Calculated properties

Q: What does optB88-vdW give for Y4IrTe3 (I4/mmm)?
A: The D(E) averaged from about 0.4 eV below to about 0.4 eV above E_F is 0.742 states/eV per atom.